First-principles data

Crystal, Symmetry, Case, Theory, Remark, Result
"4H-SiC(0001), with one H on each top Si atom", -, "reaction Si-H* + MoO2Cl2 → Si-MoO2Cl* + HCl, 0.98 nm² cell", r²SCAN+rVV10, on the hexagonally stacked one of this polytype's two terraces, q_Bader of the reacting Si atom at the transition state 2.09 e; q_Bader of the reacting H atom at the transition state 0.20 e; q_Bader of the reacting Mo atom at the transition state 2.17 e; q_Bader of the reacting Cl atom at the transition state -0.37 e
HfZrO4, Pc, "interstitial H next to interstitial H, polar orthorhombic phase, Hf and Zr in alternate (001) planes, charge 0, C1 symmetry, local vibrational mode: the highest of 4, mainly a stretch of H-H", DFT-r2SCAN, -, "isotope shift of the harmonic frequency on replacing both H atoms of the defect with D -1225.2 cm-1; ν(H)/ν(D) (harmonic, H → D at both defect H atoms) 1.414"
Mn at the symmetric Σ11 (332)[11̄0] tilt GB in face-centered cubic Cu, -, "substitutional solute on the Cu site, 3.34 atoms nm⁻²", LDA + Landauer transport, the same calculation in r2SCAN missed its lab check on pure metals' clean boundaries; the functionals differ widely on the added resistance; what a magnetic solute adds depends strongly on the functional; may not be converged, spin-up specific resistance 0.424 fΩ m²; RA of the spin-down channel alone 0.734 fΩ m²
interstitial H in amorphous In-Ga-Zn-O with an In:Ga:Zn atomic ratio of 2:1:1, -, avg. over sites, HISS + transition-state theory with r²SCAN prefactors, a learned potential made the glass; not checked against measurements; in r2SCAN it would probably ionise first at some sites, "base-10 logarithm of the transition-state-theory rate (per second) of the lowest-barrier H hop between metal neighbors, q = -1, 100 °C 1.3; base-10 logarithm of the transition-state-theory rate (per second) of the lowest-barrier H hop between metal neighbors, q = -1, 250 °C 4.7; base-10 logarithm of the transition-state-theory rate (per second) of the lowest-barrier H hop between metal neighbors, q = -1, 400 °C 6.6"
rhombohedral MoS₂, -, chromium at an interstitial site (Crᵢ), r²SCAN+rVV10, -, Bader charge of the Cr atom in charge state +2 1.30 e; Bader charge of the Cr atom in charge state +1 1.17 e; Bader charge of the Cr atom in charge state 0 1.15 e
LuNi₂B₂C, I4/mmm, structure optimized with r2SCAN, DFT-HSE06, -, ⟨vF⟩ 5.45 ×10⁵ m/s
T-phase (P4mm) PbTiO₃ (001) layer between two grounded Al (001) contacts, -, "17 cation planes thick, ending in PbO, fcc Al strained to fit the film, abrupt single-domain model, at the interface that the polarization points toward", r²SCAN+rVV10, not checked against measurements, "areal density of Pb(film)–Al(electrode) contacts 6.6 per nm²; minimum distance between Pb in the film and Al in the electrode 2.90 Å; average Pb–Al contact length (Pb in the film, Al in the electrode) 2.90 Å"
"Ge(001)-(2×1):H surface, apart from the reacting sites", -, "reaction SiH3* → SiH* + H2(g) (elimination from an adsorbed fragment; the group's H leaves with one of its own H atoms) at the two atoms of one dimer (Ge-SiH3 and Ge-H), lateral cell area of 2.56 nm²", ωB97M-V//r²SCAN+rVV10 with a CCSD(T) cluster correction, not checked against measurements, barrier height 2.33 eV; ΔE‡_rev (adsorbed products) 0.29 eV
aluminum- and fluorine-doped tetragonal Hf₀.₅Zr₀.₅O₂ (space group P42/nmc) with Al on 3.12% of the cation sites and F on 1.56% of the anion sites, -, "fully relaxed, single Zr₁₆Hf₁₅AlO₆₃F SQS", DFT-HSE06, "not checked against measurements; the tetragonal cell is distorted, and is tetragonal only on average", ε∞ (mean) 4.48
amorphous oxide with a metal composition of In:Ga:Zn = 3:2:1, -, "Ga atom (bonded to 5 O; 3.93 Å from the defect) at an O vacancy (charge +2; the missing O was bonded to 4 In; nearest metals In at 2.4 Å, In at 2.6 Å, In at 2.6 Å, In at 2.7 Å and Ga at 3.8 Å)", DFT-r2SCAN, such values missed their lab check; a learned potential made the glass, C_Q (e²qQ/h) of ⁷¹Ga -6.5 MHz; asymmetry parameter η of the electric field gradient tensor 0.72
a Si vacancy near the interface of SiO2 on Si(001) (model 3), -, "4.8 Å into the Si from interface 2, at a site bonded to 4 Si", DFT-r2SCAN, one site in one model; one charge is only metastable; a nearby site is lower; a lower state of another sort isn't counted; not converged with the cell's size; the same calculation in HSE06 missed its lab check, (+2/+1) charge transition level above the Si VBM -0.26 eV; (+1/0) charge transition level above the Si VBM -0.03 eV
gas-phase reaction AlCl2(NiPr2) → AlHCl2 + iPrN=CMe2, -, -, transition-state theory on ωB97M-V//PBE0-D3(BJ), not checked against measurements; the saddle lies below the separated products, log10 of the high-pressure-limit unimolecular rate constant k∞ in s⁻¹ at 200 °C -0.9; log10 of the high-pressure-limit unimolecular rate constant k∞ in s⁻¹ at 300 °C 1.6; log10 of the high-pressure-limit unimolecular rate constant k∞ in s⁻¹ at 400 °C 3.4
amorphous Al2O3 with 7.2 F per nm², -, "reaction AlBr* + 2 F* → Al vacancy + AlF2Br(g) at a top Al atom (originally bonded to 2 O and 2 F), 1.11 nm² cell", RPBE//r²SCAN+rVV10, "not checked against measurements; one patch of a glass that a learned potential made; the surface is metastable, as it has a lower form", E_des of the etch product 1.62 eV
TiO₂ (rutile), -, "(110) film strained 25% of the way to the lattice of RhO2, space group Ima2, the ideal rutile cell's axes a ≤ b", r²SCAN+rVV10, not checked against measurements; its symmetry isn't settled; undoped rutile TiO2 comes out much too soft, polar displacement parallel to a averaged over titanium sites 0.000 Å; average polar shift of Ti in the b direction 0.000 Å; mean Ti polar displacement along the c axis 0.000 Å; ionic polarisation using formal charges 0.0 μC/cm2
gas-phase reaction GeMe3(NCO) → GeMe3 + NCO, -, -, r²SCAN-D4//PBE0-D3(BJ), not checked against measurements, ΔH_diss(298 K) of the bond 424.1 kJ/mol
"MoF₆(ads) → MoF₅(ads) + F(ads) on tetragonal MoSi₂(112) (Si termination, Si precoverage 16.9 nm⁻²)", -, lateral cell area: 1.24 nm², harmonic transition-state theory on rev-vdW-DF2, "this method missed its lab check on clean surfaces' barriers; the layer rearranges into a lower form than its reference; the layer has a lower arrangement that the search missed; the surface itself rearranges; counts from the reactant's rearranged layer; only an estimate, as no saddle converged; further bonds break past the saddle", log10 of the forward rate coefficient in s⁻¹ at 200 °C 12.1; log10 of the forward rate coefficient in s⁻¹ at 300 °C 12.3; log10 of the forward rate coefficient in s⁻¹ at 400 °C 12.4
GaSb, -, "substitutional indium on the gallium site (InGa), charge-neutral", PBEsol (partly with r²SCAN force constants) + T-matrix and Boltzmann transport, the same calculation in r2SCAN missed its lab check; the host's gap nearly or wholly closes in this functional, defect concentration for a 10% reduction in lattice thermal conductivity at 300 K 1.8e+19 cm⁻³; defect concentration for a 50% reduction in lattice thermal conductivity at 300 K 4.4e+20 cm⁻³
CH₂CO on Ru(0001), -, -, rev-vdW-DF2, this method missed its lab check, "adsorption energy E_ads (negative = bound) -2.08 eV; formation energy relative to CH₄(g), H₂O(g) and H₂(g) 1.78 eV"
gaseous tris(ethylcyclopentadienyl)yttrium (Y(EtCp)3), -, "C atom (bonded to 2 H and 2 C; one of 3 alike), free molecule", RPBE ΔSCF on r²SCAN+rVV10 geometries, "its lab check passed, but lacked some of these elements", "C 1s CEBE (vs. vacuum, calibrated to one measured line) 290.41 eV; C 1s XPS peak shift in binding energy, referenced to C with 4 bonded H neighbours in CH₄ vapour -0.43 eV"
monoclinic (P21/c) HfO2 with Ce on 12.5% of the cation sites, -, "stress-free, one quasi-random Hf28Ce4O64 cell", DFT-r2SCAN, -, "shortest lattice parameter of the pseudocubic cell 5.183 Å; pseudocubic lattice parameter bpc, with apc ≤ bpc ≤ cpc 5.211 Å; longest pseudocubic lattice parameter 5.364 Å"
reaction in water in which HO₂⁻ oxidizes the Ge-H bond of GeH(SiH₃)F-H (a molecular model of SiGe), -, multistep oxidation in 1 M etchant with 3 extra explicit solvent waters, r²SCAN-D4/SMD//B3LYP-D4, "this method missed its lab check; no saddle was found, so a constrained structure stands in for it", ΔG of TS1 for Ge-O bond formation at 25 °C with respect to the separate reactants 18.8 kJ/mol
amorphous oxide with a metal composition of In:Ga:Zn = 4:1:1, -, "Zn atom (bonded to 5 O; 3.61 Å from the defect) at an O vacancy holding two H (charge 0; as two H on metals; the missing O was bonded to 2 In, 1 Ga and 1 Zn; nearest metals Ga at 2.0 Å, In at 2.4 Å, Zn at 2.4 Å, In at 2.5 Å and In at 3.2 Å)", DFT-r2SCAN, such values missed their lab check; a learned potential made the glass, C_Q(⁶⁷Zn) 31.5 MHz; asymmetry parameter η of the electric field gradient tensor 0.41
B-Ta2O5, C2/c, Sc on Ta's site, DFT-HSE06, less sure for a partly filled d or f shell; the host's gap is unsure, transition level ε(-2/0) measured from the VBM 1.17 eV; transition level ε(-2/0) measured down from the CBM 3.59 eV
GaAs (space group F-43m) doped with Te to 1.4×10²¹ cm⁻³ (6.25% substitution of As), -, "neutral dopants in a periodic supercell, undoped r2SCAN lattice parameters, without SOC", HSE06 on r²SCAN geometries, not checked against measurements; the sampled k-points may miss some valleys, "EF relative to the CB edge (undoped host, equal number of excess electrons, jellium countercharge) 0.833 eV"
aqueous cleavage of the B-N bond of B(OH)2-NHBH2 (a cluster model of boron nitride) by water, -, "3 additional explicit water molecules, pure water, associative mechanism", ωB97M-V/SMD//B3LYP-D4, this method missed its lab check, "G(reactant complex) − G(separated reactants) at 25 °C 17.3 kJ/mol; ΔG of TS1 for B-O bond formation at 25 °C with respect to the separate reactants 49.9 kJ/mol; free energy ΔG of the reaction intermediate referenced to infinitely separated reactants (adduct, 25 °C) 41.9 kJ/mol; Gibbs energy change from the separated reactants to transition state 2 (B–N bond scission accompanied by 4 hydrogen transfers) at 25 °C 106.2 kJ/mol; Gibbs free energy change from the separated reactants to the product complex at 25 °C -17.4 kJ/mol"
[Co(NH₂OH)(OH)(H₂O)₄]⁺ dissolved in water, -, "octahedral, quartet, ligand bound by 1 amine N, protonated at O on N; ligand, in any protonation state: hydroxylamine", ωB97M-V/SMD//B3LYP-D4 with no outer waters, -, WBI(Co–N_amine) 0.20; WBI of the Co–O(hydroxide) bond 0.29; lowest Co–O(H2O) WBI 0.13; maximum Co–OH₂ Wiberg bond index 0.14
amorphous InGaZnO4 with 6.9 OH per nm², -, "reaction HfCl4 → HfCl3* + Cl* at a full inhibitor layer of (dimethylamino)trimethylsilane (bound by SiMe3(NMe2) + H* → SiC3H9* + C2H7N; 3.4 per nm²), less one molecule per cell,, 1.16 nm² cell, gas at 10 Pa", transition-state theory on HSE06-D3(BJ)//r²SCAN+rVV10, "not checked against measurements; from a constrained structure, not a true saddle; one patch of a glass that a learned potential made; the product can fall back, so it assumes a further step that takes 1 s; the slab has a lower form; the top may be a constrained point on the way into the layer; with estimated vibrations", "log10(net TOF / s⁻¹) at 150 °C, without competing reactions 4.1; log10(net TOF / s⁻¹) at 250 °C, without competing reactions 3.7; log10(net TOF / s⁻¹) at 350 °C, without competing reactions 2.6"
SrRuO₃/t-PbTiO₃ (P4mm)/SrRuO₃ (001) junction with SrO-terminated electrodes at zero bias (short circuit), -, "17 cation planes with TiO₂ outermost, ε_biaxial = -1%, SrRuO₃ (Pm-3m perovskite) strained to the film's in-plane cell, sharp-interface monodomain model", r²SCAN+rVV10, "not checked against measurements; carriers spilled into the film in r2SCAN+rVV10, so barriers and fields reflect a pinned band edge, not the interface", "out-of-plane polarization of the mid-film structure, evaluated at zero field 55.9 μC/cm2"
an O vacancy with added N near the interface of amorphous Al2O3 on amorphous InGaZnO4, -, 6.4 Å into the amorphous InGaZnO4 from interface 1, TASK, one site in one model; includes a wider rearrangement of the stack; the same calculation in HSE06 missed its lab check, +2/-1 trap level above the valence band edge of amorphous InGaZnO₄ 1.33 eV
SrSnO₃ perovskite, -, "SG Pnma, σij = 0, pseudocubic a ≤ b ≤ c", r²SCAN+rVV10, this method missed its lab check, soft-mode frequency ωs in the a direction 149 cm-1; b-axis soft-mode frequency 151 cm-1; soft-mode frequency (E ∥ c) 151 cm-1; soft-mode share of the a-axis lattice permittivity 0.30; relative weight of the soft mode in the phonon part of the permittivity (E ∥ b) 0.15; c-axis soft-mode contribution normalized to the c-axis ionic dielectric constant 0.15
"TiO₂(001) (anatase, hydroxylated, terminal OH at 4.7 nm⁻²)", -, "N atom (in C8H25HfN4; bonded to 2 C and Hf, and to Ti of the surface) of reacted Hf(NMe2)4 (turned into C8H25HfN4 (with H from the slab, on O and Ti)), areal coverage of 0.78 per square nanometer", r²SCAN+rVV10, the real surface's full reconstruction is left out; other products may be lower, length of the N–C bond 1.47 Å; length of the N–Hf bond 2.36 Å; length of the N-Ti bond to the substrate 2.17 Å; z − z(top heavy atom of the adsorbate-free surface) 0.7 Å
elementary step HCl* + O* → OH* + Cl* on Al₃Ta(110) with Al termination, -, -, rev-vdW-DF2, not checked against measurements, ΔE_rxn (species adsorbed separately) -1.24 eV